rev-vdW-DF2 gives SnGeSSe (space group P21/m) a softest optical mode frequency at q = 0 (negative if unstable) of 30.76 cm^-1. PBE+D3(BJ) gives V substituting for W (site 2 of 4) in W2S3Se (space group P3m1) (8.33% V) a unit cell dimension a of 3.186 Å, a length of lattice vector c of 24.36 Å, an average of the 6 shortest interatomic distances from the doping site of 2.408 Å and a ΔV/V (per-atom volumes) of -0.752 %. PBE gives zinc-blende SnGe (110) (4.3-Å-thick slab passivated with hydrogen) (remark: doubtful: it includes the strain energy of another functional's geometry) a surface energy γ relative to the bulk crystal and gas-phase H$_{2}$ of 0.308 J/m². PBE predicts that the neutral zinc vacancy in ZnTl$_{2}$GeSe$_{4}$ (space group I-42m) (supercell size: 32 atoms, reference: pure elements) (remark: doubtful: it includes the strain energy of another functional's geometry) has a formation enthalpy of 2.47 eV. B3LYP predicts that Ge substituting for N (next to 3 Zr) in Zr3Si3N8 (space group R3) (1 in 16) has a calculated gap between the highest occupied and lowest unoccupied levels of 1.065 eV, a net magnetic moment of the simulation cell (spin only) of 1 μB and a maximum site-projected spin moment of 0.116 μB. r2SCAN gives Ta$_{2}$HfC$_{3}$ (space group Immm) a unit cell dimension a of 3.196 Å, a unit-cell edge length b of 4.511 Å, a length of lattice vector c of 9.579 Å, a density ρ of 13.86 g/cm3, a mean nearest-neighbour distance of 2.250 Å and a minimum distance between any two atoms of 2.248 Å. r2SCAN gives a neutral Zn vacancy in NiCuZn2 (space group Pmmm) (32-atom cell) a DOS within ~0.4 eV of E$_{F}$ of 0.364 states/eV per atom. EAM (force field) predicts that the (010) surface of Co3Al4 (space group Cm) (6.8 Å film) has a surface energy γ of 1.49 J/m². MACE-MPA-0 (machine-learned potential) predicts that Zn$_{3}$Ga$_{2}$AlIn$_{3}$O$_{12}$ (space group Cm) has a Hill-averaged shear modulus G$_{H}$ of 57.24 GPa, an aggregate Young's modulus Y (VRH) of 152.7 GPa, a frequency of the highest optical mode at Γ in the computed cell of 611.5 cm^-1 and a formation energy referenced to the R3m phases of InGaZnO$_{4}$ and InAlZnO$_{4}$ of -2.379 meV atom⁻¹. r2SCAN predicts that a freestanding sheet of Y$_{2}$Se$_{3}$ (space group R-3m) (N = 3 layers) has an E$_{vac}$ − E$_{CBM}$ of 4.75 eV. r2SCAN+D4 predicts that a freestanding sheet of GaInS$_{2}$ (space group P6$_{3}$mc) (N = 2 layers) (remark: doubtful) has an E$_{vac}$ − E$_{CBM}$ of 4.79 eV. PBE gives face-centered cubic Pt (111) (16.0 Å thick) a DOS within ~0.2 eV of E$_{F}$ of 1.967 states/eV per atom. r2SCAN gives a freestanding sheet of NbYSe$_{4}$ (space group P2/m) (N = 2 layers) (remark: doubtful) a DOS within ~0.2 eV of E$_{F}$ of 0.144 states/eV per atom. HSE06@PBE predicts that sinoite (Si$_{2}$N$_{2}$O) has a calculated E$_{g}$^dir of 6.584 eV. PBE predicts that TiHfSr$_{2}$O$_{6}$ (100) (space group I4/m) (8.4 Å thick) has an E$_{vac}$ − E$_{CBM}$ of 2.89 eV. MACE-MPA-0 (machine-learned potential) gives Ti$_{2}$CO (space group R-3m) (remark: without LO-TO splitting) an ω$_{max}$(Γ) of 556 cm^-1.